Relaxed structures from a DFT study of Au on Si's site next to In on Si's site in Si (Fd-3m)

They can include metastable forms, forms that only their symmetry keeps from distorting, and reference structures, such as a clean host or a free molecule. Many lattices were held, and may come from another functional. Learned potentials proposed many of the starting structures, and made any amorphous part.

A supercell with the defect (1 Au, 1 In and 214 Si atoms, charge -1, net moment 1 μB), relaxed in HSE06:
216
Lattice="16.3327 0 0 0 0 16.3327 0 -16.3327 0" pbc="T T T"
Si 6.126 -15.651 0.669
Si 0.681 -15.649 0.676
Si 11.564 -15.648 0.676
Si 3.405 -12.929 0.669
Si 8.847 -12.929 0.678
Si 14.287 -12.916 0.672
Si 0.681 -10.208 0.674
Si 6.126 -10.208 0.679
Si 11.57 -10.206 0.685
Si 3.407 -7.49 0.677
Si 8.85 -7.485 0.686
Si 14.291 -7.485 0.696
Si 0.683 -4.766 0.683
Si 6.139 -4.767 0.672
Si 11.57 -4.764 0.697
Si 3.407 -2.041 0.676
Si 8.847 -2.041 0.674
Si 14.289 -2.04 0.683
Si 4.769 -14.287 2.029
Si 10.213 -14.284 2.041
Si 15.655 -14.264 2.017
Si 2.05 -11.553 2.023
Si 7.49 -11.566 2.04
Si 12.934 -11.559 2.047
Si 15.658 -8.852 2.043
Si 4.771 -8.842 2.042
Si 10.215 -8.841 2.048
Si 2.05 -6.127 2.037
Si 7.495 -6.121 2.047
Si 4.791 -3.399 2.018
Si 10.203 -3.396 2.043
Si 15.657 -3.398 2.042
Si 2.045 -0.678 2.038
Si 7.502 -0.672 2.023
Si 12.927 -0.672 2.037
Si 12.942 -6.114 2.063
Si 3.411 -15.643 3.389
Si 8.851 -15.646 3.396
Si 14.291 -15.615 3.365
Si 0.684 -12.896 3.371
Si 6.127 -12.928 3.397
Si 11.573 -12.921 3.404
Si 3.409 -10.204 3.397
Si 8.852 -10.203 3.403
Si 14.294 -10.2 3.413
Si 0.687 -7.49 3.398
Si 6.133 -7.482 3.404
Si 11.577 -7.478 3.415
Si 3.439 -4.762 3.366
Si 8.854 -4.76 3.415
Si 14.308 -4.747 3.425
Si 0.684 -2.038 3.401
Si 6.157 -2.037 3.372
Si 11.565 -2.036 3.399
Si 2.049 -14.243 4.714
Si 2.104 -3.397 4.713
Si 4.809 -0.673 4.717
Si 15.656 -0.617 4.712
Si 7.493 -14.283 4.758
Si 12.93 -14.285 4.763
Si 4.773 -11.561 4.759
Si 10.216 -11.558 4.764
Si 15.655 -11.569 4.765
Si 2.049 -8.849 4.764
Si 7.498 -8.838 4.765
Si 12.944 -8.827 4.779
Si 4.769 -6.124 4.763
Si 10.227 -6.11 4.78
Si 15.686 -6.115 4.771
Si 7.484 -3.399 4.767
Si 12.94 -3.368 4.771
Si 10.205 -0.673 4.763
Si 0.702 -15.592 6.051
Si 6.133 -15.644 6.114
Si 11.537 -15.618 6.126
Si 3.411 -12.921 6.113
Si 8.845 -12.913 6.119
Si 14.297 -12.937 6.131
Si 0.684 -10.208 6.126
Si 6.143 -10.21 6.12
Si 11.577 -10.198 6.129
Si 3.436 -7.517 6.127
Si 8.856 -7.476 6.129
Si 14.309 -7.46 6.144
Si 0.844 -4.822 6.057
Si 6.116 -4.756 6.133
Si 11.594 -4.747 6.144
Si 3.456 -2.017 6.056
Si 8.848 -2.039 6.126
Si 14.235 -1.879 6.057
Si 2.104 -0.607 7.313
Si 4.787 -14.268 7.476
Si 10.187 -14.269 7.487
Si 15.663 -14.309 7.484
Si 2.044 -11.573 7.484
Si 7.497 -11.559 7.484
Si 12.933 -11.569 7.486
Si 4.787 -8.868 7.487
Si 10.206 -8.847 7.491
Si 15.657 -8.846 7.492
Si 2.093 -6.167 7.486
Si 7.485 -6.122 7.487
Si 12.932 -6.123 7.524
Si 4.741 -3.391 7.486
Si 10.208 -3.399 7.491
In 15.662 -3.393 7.514
Si 7.481 -0.679 7.483
Si 12.888 -0.629 7.484
Si 8.842 -15.651 8.846
Si 3.41 -15.645 8.785
Si 0.681 -12.939 8.843
Si 6.138 -12.916 8.839
Si 11.563 -12.924 8.848
Si 3.404 -10.213 8.846
Si 8.849 -10.206 8.848
Si 6.131 -7.492 8.848
Si 6.116 -2.042 8.844
Si 14.29 -15.663 8.857
Si 14.292 -10.209 8.851
Si 0.68 -7.482 8.852
Si 11.56 -7.494 8.854
Si 3.391 -4.767 8.861
Si 8.846 -4.763 8.85
Si 11.573 -2.043 8.85
Si 14.22 -4.836 9.013
Au 0.962 -1.775 9.006
Si 2.035 -14.325 10.182
Si 7.474 -14.296 10.205
Si 12.927 -14.289 10.206
Si 4.759 -11.58 10.205
Si 10.201 -11.57 10.212
Si 15.654 -11.576 10.206
Si 2.04 -8.85 10.207
Si 7.485 -8.854 10.211
Si 12.924 -8.857 10.216
Si 4.768 -6.13 10.207
Si 10.198 -6.131 10.216
Si 7.48 -3.402 10.206
Si 4.728 -0.689 10.183
Si 10.206 -0.683 10.207
Si 15.638 -6.182 10.272
Si 1.997 -3.5 10.28
Si 12.873 -3.417 10.271
Si 15.563 -0.723 10.271
Si 0.658 -15.677 11.554
Si 6.101 -15.666 11.551
Si 11.567 -15.655 11.57
Si 3.39 -12.953 11.551
Si 8.838 -12.937 11.566
Si 14.289 -12.933 11.569
Si 0.68 -10.215 11.57
Si 6.12 -10.216 11.566
Si 11.563 -10.215 11.574
Si 3.401 -7.489 11.57
Si 8.84 -7.493 11.574
Si 14.283 -7.53 11.609
Si 0.664 -4.827 11.634
Si 6.123 -4.766 11.57
Si 11.525 -4.771 11.609
Si 3.378 -2.068 11.555
Si 14.235 -2.058 11.627
Si 8.84 -2.042 11.57
Si 4.756 -14.299 12.92
Si 10.203 -14.293 12.927
Si 15.652 -14.296 12.927
Si 2.043 -11.582 12.92
Si 7.484 -11.572 12.928
Si 12.928 -11.573 12.933
Si 4.763 -8.853 12.927
Si 10.207 -8.848 12.935
Si 7.483 -6.127 12.933
Si 12.923 -6.131 12.94
Si 4.76 -3.404 12.928
Si 2.032 -0.692 12.918
Si 7.472 -0.68 12.92
Si 15.652 -8.876 12.956
Si 2.041 -6.163 12.968
Si 10.18 -3.403 12.955
Si 15.64 -3.416 12.95
Si 12.896 -0.682 12.965
Si 3.395 -15.661 14.278
Si 8.838 -15.655 14.283
Si 14.287 -15.652 14.293
Si 0.678 -12.934 14.287
Si 6.121 -12.936 14.283
Si 11.565 -12.932 14.289
Si 3.4 -10.216 14.283
Si 8.846 -10.21 14.292
Si 14.285 -10.22 14.305
Si 0.678 -7.511 14.316
Si 6.123 -7.49 14.29
Si 11.567 -7.489 14.302
Si 3.404 -4.769 14.294
Si 8.835 -4.769 14.305
Si 14.283 -4.772 14.308
Si 0.677 -2.046 14.292
Si 6.122 -2.045 14.288
Si 11.546 -2.045 14.314
Si 2.043 -14.294 15.643
Si 7.486 -14.29 15.645
Si 4.767 -11.569 15.644
Si 4.761 -0.68 15.643
Si 12.928 -14.287 15.652
Si 10.209 -11.568 15.654
Si 15.654 -11.571 15.65
Si 2.048 -8.86 15.657
Si 7.488 -8.846 15.654
Si 12.931 -8.845 15.663
Si 4.769 -6.126 15.653
Si 10.21 -6.124 15.661
Si 15.652 -6.132 15.663
Si 2.042 -3.405 15.653
Si 7.484 -3.401 15.65
Si 12.922 -3.404 15.664
Si 10.195 -0.675 15.656
Si 15.651 -0.681 15.652
